First-principles data

crystal, space group, case, method, result, experiment
Mn3Be, "Fm-3m, No. 225", -, r2SCAN, net magnetic moment μ 0.96 μB per atom, -
barium zinc tungstate (Ba2ZnWO6), "Fm-3m, No. 225", -, r2SCANh, theoretical minimum vertical gap between the valence and conduction bands 4.40 eV; theoretical fundamental gap including spin–orbit effects 4.23 eV; crystallographic density D_x 7.72 g/cc; signed distance to the hull of all other phases (positive above) -18 meV/atom, -
Mg4Hf3VN8, "R-3m, No. 166", "double counting: fixed, bands: pbesol, kelvin: 600", PBEsol+DMFT at 600 K with a fixed double counting, "magnetic-ion character at the poorer band edge in DMFT, set to 0 if gapless or if a wide band determines the gap 0.00 %", -
Ag4TeO5, "P-1, No. 2", -, r2SCAN, net magnetic moment μ 0.00 μB per atom, -
CoZn2Sn, "P42/mnm, No. 136", "(100)-oriented surface, nonmagnetic calculation", r2SCAN+rVV10, surface energy per unit area 1.40 J/m^2, -
CoPd3S4, P42/m, (111) surface, PBEsol, work function φ 5.23 eV, -
Mg3SiPN5, "P21, No. 4", -, r2SCAN+rVV10, volume per atom 10.7 Å³/atom, -
calcium iodide (CaI2), "P42/mnm, No. 136", -, "diffusion Monte Carlo on cohesion (with LDA's fixed nodes, against r2SCAN+rVV10)", change in cohesive energy on going from DFT to diffusion QMC -0.10 eV atom⁻¹, -
Ni2Sn3O8, R-3m, -, r2SCAN+U, volume per atom 12.6 Å³/atom, -
KTaS4, "P31, No. 144", -, r2SCAN, formation enthalpy -1.05 eV atom⁻¹, -
Sr3NiO5, "P4/mmm, No. 123", -, r2SCAN, crystallographic density D_x 5.38 g/cc; signed distance to the hull of all other phases (positive above) 50 meV/atom; cohesive energy E_c 5.05 eV atom⁻¹; total density of states (TDOS) at E_F 0.49 per eV per atom, -
FePdAl2, Fm-3m, -, r2SCAN, net magnetic moment μ 0.00 μB per atom, -
Fe2W2O9, "R-3c, No. 167", -, r2SCAN+U, formation enthalpy -1.95 eV atom⁻¹, -
AgGeF3, "P21/c, No. 14", -, r2SCAN, theoretical minimum vertical gap between the valence and conduction bands 4.02 eV, -
bcc iron, "Im-3m, No. 229", (211)-oriented surface, r2SCAN, surface energy per unit area 2.58 J/m^2, "Fe (bcc, Im-3m): mean surface energy 2.1 J/m²"
Zr2SiN4, "P-4m2, No. 115", -, r2SCAN, net magnetic moment μ 0.00 μB per atom, -
Mg2Cd3S5, C2/m, -, r2SCAN+rVV10, shear modulus 45 GPa; Young's modulus of elasticity 115 GPa, -
Cr4Si3, "Cmcm, No. 63", -, r2SCAN, formation enthalpy -0.01 eV atom⁻¹, -
NiNb2N4, "P-1, No. 2", -, r2SCAN, crystallographic density D_x 6.06 g/cc; signed distance to the hull of all other phases (positive above) 94 meV/atom; cohesive energy E_c 5.97 eV atom⁻¹, -
TaOI2Br, "C2/m, No. 12", (10-2)-oriented surface, r2SCAN+rVV10, surface energy per unit area 0.15 J/m^2, -
In3NbS6, "P3m1, No. 156", -, r2SCAN+rVV10, volume per atom 22.3 Å³/atom, -
sodium manganese dioxide (NaMnO2), "I41/amd, No. 141", -, r2SCAN+U, magnetic energy difference ΔE = E_other − E_FM (lowest-energy other order) -45 meV per magnetic atom, -
Nb2SiO4, "Fd-3m, No. 227", -, HSE06, theoretical bandgap energy 0.00 eV, -
Ti8O13, "R-3, No. 148", -, r2SCAN+U, volume per atom 12.1 Å³/atom, -